Simulation summary

amorphous In-Ga-Zn-O (In:Ga:Zn = 1:1:4), O atom (bonded to 2 Ga and 2 Zn; 3.69 Å from the defect) at an O vacancy (charge 0; the missing O was bonded to 4 Zn; nearest metals Zn at 1.6 Å, Zn at 1.7 Å, Zn at 1.8 Å, Zn at 1.8 Å and Ga at 3.5 Å) / r²SCAN (remark: not checked against measurements; a learned potential made the glass; with the core hole its sign may differ) / O 1s XPS binding energy shift (initial-state approximation) referenced to the mean of all O sites in the defect-free film -0.12 eV / O 1s binding energy shift without final-state effects, relative to the same atom in the absence of the defect -0.04 eV
amorphous In-Ga-Zn oxide (In:Ga:Zn = 1:4:1), O atom (bonded to 3 Ga; 3.52 Å from the defect) at an O vacancy holding one H (charge -1; as H on metal; the missing O was bonded to 2 Ga and 1 Zn; nearest metals Ga at 1.3 Å, Ga at 1.7 Å, Zn at 2.1 Å, Ga at 3.0 Å and Ga at 3.5 Å) / r²SCAN (remark: not checked against measurements; a learned potential made the glass; metals trap two of the electrons, and in HSE06 such forms are almost never as stable as charge +1; without the cell's charged background, about 0.2 eV higher per unit of positive charge; with the core hole its sign may differ) / O 1s XPS binding energy shift (initial-state approximation) referenced to the mean of all O sites in the defect-free film 0.46 eV / O 1s binding energy shift without final-state effects, relative to the same atom in the absence of the defect 0.00 eV
amorphous ternary oxide containing indium and zinc in a mole ratio of 2 to 1, O atom (bonded to 3 In and 1 Zn; 3.25 Å from the defect) at interstitial H (charge -1; as a hydroxyl; nearest metals Zn at 2.3 Å, Zn at 2.4 Å, Zn at 2.7 Å, In at 2.7 Å and In at 3.0 Å) / r²SCAN (remark: not checked against measurements; a learned potential made the glass; it may ionize in a larger cell; metals trap two of the electrons, and in HSE06 such forms are almost never as stable as charge +1; without the cell's charged background, about 0.2 eV higher per unit of positive charge; with the core hole its sign may differ) / O 1s XPS binding energy shift (initial-state approximation) referenced to the mean of all O sites in the defect-free film 0.42 eV / O 1s binding energy shift without final-state effects, relative to the same atom in the absence of the defect -0.03 eV
amorphous In-Ga-Zn-O (In:Ga:Zn = 1:3:2), O atom (bonded to 1 In and 2 Ga; 2.81 Å from the defect) at an O vacancy holding two H (charge +2; as one H on metal and a hydroxyl; the missing O was bonded to 2 Ga and 2 Zn; nearest metals Zn at 1.5 Å, Ga at 1.9 Å, Zn at 2.2 Å, Ga at 2.3 Å and Ga at 3.3 Å) / r²SCAN (remark: not checked against measurements; a learned potential made the glass; without the cell's charged background, about 0.2 eV higher per unit of positive charge; with the core hole its sign may differ) / O 1s XPS binding energy shift (initial-state approximation) referenced to the mean of all O sites in the defect-free film 0.31 eV / O 1s binding energy shift without final-state effects, relative to the same atom in the absence of the defect 0.19 eV
amorphous In-Ga-Zn oxide (In:Ga:Zn = 5:1:6), O atom (bonded to 3 In and 1 Zn; 3.25 Å from the defect) at an O vacancy holding two H (charge +2; as one H on metal and a hydroxyl; the missing O was bonded to 1 In and 2 Zn; nearest metals Zn at 1.9 Å, Zn at 2.0 Å, In at 2.2 Å, Zn at 2.7 Å and Zn at 3.1 Å) / r²SCAN (remark: not checked against measurements; a learned potential made the glass; without the cell's charged background, about 0.2 eV higher per unit of positive charge; with the core hole its sign may differ) / O 1s XPS binding energy shift (initial-state approximation) referenced to the mean of all O sites in the defect-free film -0.03 eV / O 1s binding energy shift without final-state effects, relative to the same atom in the absence of the defect 0.02 eV
amorphous In-Ga-Zn-O (In:Ga:Zn = 2:3:1), O atom (bonded to 1 In, 1 Ga and 2 Zn; 2.79 Å from the defect) at interstitial H (charge -1; as H on metal; nearest metals Zn at 1.7 Å, Zn at 2.0 Å, In at 2.4 Å, In at 2.8 Å and Ga at 3.6 Å) / r²SCAN (remark: not checked against measurements; a learned potential made the glass; usually not the lowest form at this charge; includes a lasting rearrangement of the glass; without the cell's charged background, about 0.2 eV higher per unit of positive charge; with the core hole its sign may differ) / O 1s XPS binding energy shift (initial-state approximation) referenced to the mean of all O sites in the defect-free film -0.02 eV / O 1s binding energy shift without final-state effects, relative to the same atom in the absence of the defect -0.12 eV
amorphous ternary oxide containing indium and zinc in a mole ratio of 1 to 2, O atom (bonded to 3 In and 1 Zn; to 3 In and 2 Zn without the defect; 3.27 Å from the defect) at interstitial H (charge -1; as H on metal; nearest metals Zn at 1.7 Å, In at 2.0 Å, Zn at 2.7 Å, In at 2.8 Å and Zn at 2.9 Å) / r²SCAN (remark: not checked against measurements; a learned potential made the glass; usually not the lowest form at this charge; includes a lasting rearrangement of the glass; without the cell's charged background, about 0.2 eV higher per unit of positive charge; with the core hole its sign may differ) / O 1s XPS binding energy shift (initial-state approximation) referenced to the mean of all O sites in the defect-free film 0.42 eV / O 1s binding energy shift without final-state effects, relative to the same atom in the absence of the defect 0.47 eV
amorphous ternary oxide containing gallium and zinc in a mole ratio of 5 to 1, O atom (bonded to 3 Ga; 3.60 Å from the defect) at interstitial H (charge -1; as a hydroxyl; nearest metals Ga at 2.3 Å, Ga at 2.4 Å, Ga at 2.6 Å, Ga at 2.7 Å and Zn at 3.1 Å) / r²SCAN (remark: not checked against measurements; a learned potential made the glass; metals trap two of the electrons; without the cell's charged background, about 0.2 eV higher per unit of positive charge; with the core hole its sign may differ) / O 1s XPS binding energy shift (initial-state approximation) referenced to the mean of all O sites in the defect-free film 0.45 eV / O 1s binding energy shift without final-state effects, relative to the same atom in the absence of the defect -0.02 eV
amorphous Ga-Zn oxide (Ga:Zn = 1:1), O atom (bonded to 1 Ga and 3 Zn; 3.43 Å from the defect) at interstitial H (charge -1; as H on metal; nearest metals Zn at 1.7 Å, Zn at 1.8 Å, Ga at 3.0 Å, Ga at 3.1 Å and Ga at 3.1 Å) / r²SCAN (remark: not checked against measurements; a learned potential made the glass; usually not the lowest form at this charge; without the cell's charged background, about 0.2 eV higher per unit of positive charge; with the core hole its sign may differ) / O 1s XPS binding energy shift (initial-state approximation) referenced to the mean of all O sites in the defect-free film -0.31 eV / O 1s binding energy shift without final-state effects, relative to the same atom in the absence of the defect -0.03 eV
amorphous ternary oxide containing indium and gallium in a mole ratio of 1 to 1, O atom (bonded to 2 In and 2 Ga; 3.83 Å from the defect) at an O vacancy (charge 0; the missing O was bonded to 2 In and 2 Ga; nearest metals In at 2.0 Å, Ga at 2.0 Å, Ga at 2.4 Å, In at 2.9 Å and In at 3.4 Å) / r²SCAN (remark: not checked against measurements; a learned potential made the glass; with the core hole its sign may differ) / O 1s XPS binding energy shift (initial-state approximation) referenced to the mean of all O sites in the defect-free film 0.51 eV / O 1s binding energy shift without final-state effects, relative to the same atom in the absence of the defect 0.06 eV
amorphous In-Ga-Zn oxide (In:Ga:Zn = 5:1:3), O atom (bonded to 2 In and 2 Zn; 3.37 Å from the defect) at interstitial H (charge +1; as a hydroxyl; nearest metals Zn at 2.4 Å, Zn at 2.5 Å, Zn at 2.5 Å, In at 2.6 Å and In at 2.7 Å) / r²SCAN (remark: not checked against measurements; a learned potential made the glass; the structure isn't a minimum in HSE06; includes a lasting rearrangement of the glass; without the cell's charged background, about 0.2 eV higher per unit of positive charge; with the core hole its sign may differ) / O 1s XPS binding energy shift (initial-state approximation) referenced to the mean of all O sites in the defect-free film 0.16 eV / O 1s binding energy shift without final-state effects, relative to the same atom in the absence of the defect 0.08 eV
amorphous ternary oxide containing gallium and zinc in a mole ratio of 2 to 1, O atom (bonded to 3 Ga; 3.24 Å from the defect) at an O vacancy holding one H (charge -1; as H on metal; the missing O was bonded to 2 Ga and 2 Zn; nearest metals Ga at 1.6 Å, Ga at 2.1 Å, Zn at 2.4 Å, Zn at 3.3 Å and Zn at 3.4 Å) / r²SCAN (remark: not checked against measurements; a learned potential made the glass; metals trap two of the electrons; includes a lasting rearrangement of the glass; without the cell's charged background, about 0.2 eV higher per unit of positive charge; with the core hole its sign may differ) / O 1s XPS binding energy shift (initial-state approximation) referenced to the mean of all O sites in the defect-free film 0.47 eV / O 1s binding energy shift without final-state effects, relative to the same atom in the absence of the defect 0.01 eV
amorphous In-Ga-Zn-O (In:Ga:Zn = 1:1:2), O atom (bonded to 4 Zn; 2.58 Å from the defect) at an O vacancy holding one H (charge -1; as H on metal; the missing O was bonded to 1 In and 3 Zn; nearest metals Zn at 1.7 Å, In at 1.8 Å, Zn at 2.2 Å, Zn at 2.5 Å and Zn at 3.5 Å) / r²SCAN (remark: not checked against measurements; a learned potential made the glass; it may ionize in a larger cell; metals trap two of the electrons, and in HSE06 such forms are almost never as stable as charge +1; without the cell's charged background, about 0.2 eV higher per unit of positive charge; with the core hole its sign may differ) / O 1s XPS binding energy shift (initial-state approximation) referenced to the mean of all O sites in the defect-free film 0.19 eV / O 1s binding energy shift without final-state effects, relative to the same atom in the absence of the defect 0.20 eV
amorphous In-Ga-Zn-O (In:Ga:Zn = 1:3:6), O atom (bonded to 1 Ga and 2 Zn; 3.31 Å from the defect) at interstitial H (charge -1; as a hydroxyl; nearest metals Zn at 2.4 Å, Ga at 2.4 Å, Zn at 2.5 Å, Zn at 2.6 Å and Ga at 2.6 Å) / r²SCAN (remark: not checked against measurements; a learned potential made the glass; metals trap two of the electrons, and in HSE06 such forms are almost never as stable as charge +1; includes a lasting rearrangement of the glass; without the cell's charged background, about 0.2 eV higher per unit of positive charge; with the core hole its sign may differ) / O 1s XPS binding energy shift (initial-state approximation) referenced to the mean of all O sites in the defect-free film -0.02 eV / O 1s binding energy shift without final-state effects, relative to the same atom in the absence of the defect 0.23 eV
amorphous In-Zn oxide (In:Zn = 1:1), O atom (bonded to 2 In and 2 Zn; 3.98 Å from the defect) at interstitial H (charge -1; as H on metal; nearest metals In at 1.8 Å, Zn at 2.6 Å, In at 3.1 Å, Zn at 3.1 Å and Zn at 3.1 Å) / r²SCAN (remark: not checked against measurements; a learned potential made the glass; usually not the lowest form at this charge; without the cell's charged background, about 0.2 eV higher per unit of positive charge; with the core hole its sign may differ) / O 1s XPS binding energy shift (initial-state approximation) referenced to the mean of all O sites in the defect-free film 0.04 eV / O 1s binding energy shift without final-state effects, relative to the same atom in the absence of the defect 0.00 eV
amorphous InGaZnO$_4$ generated with a cooling rate of 3 K/ps, O atom (bonded to 1 In and 2 Ga; 2.87 Å from the defect) at an O vacancy (charge +2; the missing O was bonded to 1 In and 1 Ga; nearest metals In at 2.3 Å, Zn at 2.9 Å, Ga at 3.1 Å, In at 3.2 Å and In at 3.3 Å) / r²SCAN (remark: not checked against measurements; a learned potential made the glass; includes a lasting rearrangement of the glass; without the cell's charged background, about 0.2 eV higher per unit of positive charge; with the core hole its sign may differ) / O 1s XPS binding energy shift (initial-state approximation) referenced to the mean of all O sites in the defect-free film 0.01 eV / O 1s binding energy shift without final-state effects, relative to the same atom in the absence of the defect 0.18 eV
amorphous In-Ga-Zn-O (In:Ga:Zn = 4:1:1), O atom (bonded to 2 In and 1 Ga; 3.36 Å from the defect) at an O vacancy holding one H (charge -1; as H on metal; the missing O was bonded to 4 In; nearest metals In at 1.8 Å, In at 2.1 Å, In at 2.5 Å, In at 2.5 Å and Ga at 3.4 Å) / r²SCAN (remark: not checked against measurements; a learned potential made the glass; it may ionize in a larger cell; metals trap two of the electrons, and in HSE06 such forms are almost never as stable as charge +1; without the cell's charged background, about 0.2 eV higher per unit of positive charge; with the core hole its sign may differ) / O 1s XPS binding energy shift (initial-state approximation) referenced to the mean of all O sites in the defect-free film 0.15 eV / O 1s binding energy shift without final-state effects, relative to the same atom in the absence of the defect -0.08 eV
amorphous In-Ga-Zn-O (In:Ga:Zn = 1:2:1), O atom (bonded to 2 Ga and 1 Zn; 3.90 Å from the defect) at an O vacancy holding two H (charge +2; as one H on metal and a hydroxyl; the missing O was bonded to 2 In, 1 Ga and 1 Zn; nearest metals Zn at 2.0 Å, In at 2.2 Å, In at 2.3 Å, Ga at 2.5 Å and In at 3.4 Å) / r²SCAN (remark: not checked against measurements; a learned potential made the glass; without the cell's charged background, about 0.2 eV higher per unit of positive charge; with the core hole its sign may differ) / O 1s XPS binding energy shift (initial-state approximation) referenced to the mean of all O sites in the defect-free film -0.30 eV / O 1s binding energy shift without final-state effects, relative to the same atom in the absence of the defect -0.14 eV
amorphous ternary oxide containing indium and gallium in a mole ratio of 3 to 1, O atom (bonded to 2 In and 1 Ga; 3.26 Å from the defect) (the higher in shift of 2 such) at two interstitial H from a split H2 (charge 0; as one H on metal and a hydroxyl; the metals nearest to either H are In at 1.9 Å, In at 2.4 Å, Ga at 2.4 Å, In at 2.5 Å and In at 2.9 Å) / r²SCAN (remark: not checked against measurements; a learned potential made the glass; with the core hole its sign may differ) / O 1s XPS binding energy shift (initial-state approximation) referenced to the mean of all O sites in the defect-free film 0.29 eV / O 1s binding energy shift without final-state effects, relative to the same atom in the absence of the defect 0.07 eV
amorphous ternary oxide containing indium and gallium in a mole ratio of 1 to 5, O atom (bonded to 4 Ga; 3.62 Å from the defect) at interstitial H (charge +1; as a hydroxyl; nearest metals Ga at 2.3 Å, Ga at 2.5 Å, Ga at 2.6 Å, Ga at 2.7 Å and Ga at 2.9 Å) / r²SCAN (remark: not checked against measurements; a learned potential made the glass; without the cell's charged background, about 0.2 eV higher per unit of positive charge; with the core hole its sign may differ) / O 1s XPS binding energy shift (initial-state approximation) referenced to the mean of all O sites in the defect-free film 0.47 eV / O 1s binding energy shift without final-state effects, relative to the same atom in the absence of the defect 0.12 eV
amorphous In-Ga oxide (In:Ga = 2:1), O atom (neighbours In at 2.04 Å (which has 5 O), In at 2.09 Å (6 O), In at 2.13 Å (5 O); 2.42 Å from the defect) at interstitial H (charge -1; as H on metal; nearest metals In at 1.8 Å, In at 2.0 Å, In at 3.0 Å, In at 3.4 Å and Ga at 3.5 Å) / r²SCAN (remark: not checked against measurements; a learned potential made the glass; usually not the lowest form at this charge; includes a lasting rearrangement of the glass; without the cell's charged background, about 0.2 eV higher per unit of positive charge; with the core hole its sign may differ) / O 1s XPS binding energy shift (initial-state approximation) referenced to the mean of all O sites in the defect-free film -0.30 eV / O 1s binding energy shift without final-state effects, relative to the same atom in the absence of the defect -0.52 eV
amorphous In-Ga-Zn-O (In:Ga:Zn = 3:2:1), O atom (bonded to 2 In and 1 Ga; 3.15 Å from the defect) at interstitial H (charge -1; as H on metal; nearest metals In at 1.8 Å, Zn at 2.1 Å, Ga at 2.7 Å, Zn at 3.1 Å and Ga at 3.5 Å) / r²SCAN (remark: not checked against measurements; a learned potential made the glass; usually not the lowest form at this charge; without the cell's charged background, about 0.2 eV higher per unit of positive charge; with the core hole its sign may differ) / O 1s XPS binding energy shift (initial-state approximation) referenced to the mean of all O sites in the defect-free film -0.58 eV / O 1s binding energy shift without final-state effects, relative to the same atom in the absence of the defect -0.06 eV
amorphous In-Ga oxide (In:Ga = 1:2), O atom (bonded to 2 In and 1 Ga; 3.10 Å from the defect) (the lower in shift of 2 such) at an O vacancy holding one H (charge -1; as H on metal; the missing O was bonded to 1 In and 2 Ga; nearest metals Ga at 1.8 Å, In at 2.1 Å, Ga at 2.4 Å, In at 3.0 Å and Ga at 3.6 Å) / r²SCAN (remark: not checked against measurements; a learned potential made the glass; it may ionize in a larger cell; metals trap two of the electrons, and in HSE06 such forms are almost never as stable as charge +1; without the cell's charged background, about 0.2 eV higher per unit of positive charge; with the core hole its sign may differ) / O 1s XPS binding energy shift (initial-state approximation) referenced to the mean of all O sites in the defect-free film -0.45 eV / O 1s binding energy shift without final-state effects, relative to the same atom in the absence of the defect -0.19 eV
amorphous ternary oxide containing indium and zinc in a mole ratio of 5 to 1, O atom (bonded to 3 In; 2.73 Å from the defect) at two interstitial H from a split H2 (charge 0; as one H on metal and a hydroxyl; the metals nearest to either H are In at 1.8 Å, Zn at 2.3 Å, In at 2.6 Å, In at 2.8 Å and In at 3.2 Å) / r²SCAN (remark: not checked against measurements; a learned potential made the glass; with the core hole its sign may differ) / O 1s XPS binding energy shift (initial-state approximation) referenced to the mean of all O sites in the defect-free film -0.33 eV / O 1s binding energy shift without final-state effects, relative to the same atom in the absence of the defect -0.04 eV
amorphous ternary oxide containing gallium and zinc in a mole ratio of 1 to 5, O atom (bonded to 2 Ga and 1 Zn; 3.26 Å from the defect) at interstitial H (charge -1; as H on metal; nearest metals Zn at 1.6 Å, Zn at 1.7 Å, Zn at 2.8 Å, Zn at 3.1 Å and Zn at 3.2 Å) / r²SCAN (remark: not checked against measurements; a learned potential made the glass; usually not the lowest form at this charge; includes a lasting rearrangement of the glass; without the cell's charged background, about 0.2 eV higher per unit of positive charge; with the core hole its sign may differ) / O 1s XPS binding energy shift (initial-state approximation) referenced to the mean of all O sites in the defect-free film 0.50 eV / O 1s binding energy shift without final-state effects, relative to the same atom in the absence of the defect 0.37 eV
amorphous In-Ga-Zn-O (In:Ga:Zn = 10:1:1), O atom (bonded to 4 In; 2.99 Å from the defect) at interstitial H (charge -1; as a hydroxyl; nearest metals In at 2.6 Å, In at 2.6 Å, In at 2.8 Å, In at 2.9 Å and Zn at 2.9 Å) / r²SCAN (remark: not checked against measurements; a learned potential made the glass; metals trap two of the electrons, and in HSE06 such forms are almost never as stable as charge +1; includes a lasting rearrangement of the glass; without the cell's charged background, about 0.2 eV higher per unit of positive charge; with the core hole its sign may differ) / O 1s XPS binding energy shift (initial-state approximation) referenced to the mean of all O sites in the defect-free film 0.08 eV / O 1s binding energy shift without final-state effects, relative to the same atom in the absence of the defect 0.04 eV
amorphous In-Ga-Zn oxide (In:Ga:Zn = 2:1:1), O atom (bonded to 1 In, 2 Ga and 1 Zn; 3.82 Å from the defect) at an O vacancy holding one H (charge -1; as H on metal; the missing O was bonded to 1 In and 2 Ga; nearest metals Ga at 1.9 Å, Ga at 2.0 Å, In at 2.3 Å, In at 3.0 Å and Zn at 3.5 Å) / r²SCAN (remark: not checked against measurements; a learned potential made the glass; it may ionize in a larger cell; metals trap two of the electrons, and in HSE06 such forms are almost never as stable as charge +1; without the cell's charged background, about 0.2 eV higher per unit of positive charge; with the core hole its sign may differ) / O 1s XPS binding energy shift (initial-state approximation) referenced to the mean of all O sites in the defect-free film 0.40 eV / O 1s binding energy shift without final-state effects, relative to the same atom in the absence of the defect 0.34 eV
amorphous In-Ga-Zn-O (In:Ga:Zn = 3:1:2), O atom (bonded to 2 In, 1 Ga and 1 Zn; 3.67 Å from the defect) at an O vacancy (charge 0; the missing O was bonded to 2 In, 1 Ga and 1 Zn; nearest metals In at 1.7 Å, Ga at 1.8 Å, In at 2.7 Å, Zn at 2.7 Å and Ga at 3.6 Å) / r²SCAN (remark: not checked against measurements; a learned potential made the glass; with the core hole its sign may differ) / O 1s XPS binding energy shift (initial-state approximation) referenced to the mean of all O sites in the defect-free film -0.36 eV / O 1s binding energy shift without final-state effects, relative to the same atom in the absence of the defect 0.08 eV
amorphous ternary oxide containing gallium and zinc in a mole ratio of 1 to 2, O atom (bonded to 4 Zn; 3.74 Å from the defect) at an O vacancy (charge +2; the missing O was bonded to 1 Ga and 3 Zn; nearest metals Ga at 2.1 Å, Zn at 2.3 Å, Zn at 2.4 Å, Zn at 2.5 Å and Zn at 3.2 Å) / r²SCAN (remark: not checked against measurements; a learned potential made the glass; without the cell's charged background, about 0.2 eV higher per unit of positive charge; with the core hole its sign may differ) / O 1s XPS binding energy shift (initial-state approximation) referenced to the mean of all O sites in the defect-free film 0.24 eV / O 1s binding energy shift without final-state effects, relative to the same atom in the absence of the defect 0.23 eV
amorphous In-Ga-Zn-O (In:Ga:Zn = 2:1:3), O atom (bonded to 1 In, 1 Ga and 2 Zn; 2.71 Å from the defect) at an O vacancy holding two H (charge +2; as one H on metal and a hydroxyl; the missing O was bonded to 3 In and 1 Zn; nearest metals In at 2.0 Å, Zn at 2.3 Å, In at 2.4 Å, In at 2.8 Å and Zn at 2.8 Å) / r²SCAN (remark: not checked against measurements; a learned potential made the glass; without the cell's charged background, about 0.2 eV higher per unit of positive charge; with the core hole its sign may differ) / O 1s XPS binding energy shift (initial-state approximation) referenced to the mean of all O sites in the defect-free film 0.69 eV / O 1s binding energy shift without final-state effects, relative to the same atom in the absence of the defect 0.25 eV
amorphous In-Ga-Zn-O (In:Ga:Zn = 2:1:2), O atom (bonded to 2 Ga and 1 Zn; 3.43 Å from the defect) at an O vacancy with one H 3.5 Å away (charge -1; as H on metal; the missing O was bonded to 2 In and 1 Zn; the metals nearest to the vacant site are In at 1.6 Å, Zn at 1.7 Å, Zn at 1.8 Å, In at 3.6 Å and Zn at 4.0 Å) / r²SCAN (remark: not checked against measurements; a learned potential made the glass; metals trap two of the electrons, and in HSE06 such forms are almost never as stable as charge +1; without the cell's charged background, about 0.2 eV higher per unit of positive charge; with the core hole its sign may differ) / O 1s XPS binding energy shift (initial-state approximation) referenced to the mean of all O sites in the defect-free film 0.44 eV / O 1s binding energy shift without final-state effects, relative to the same atom in the absence of the defect 0.00 eV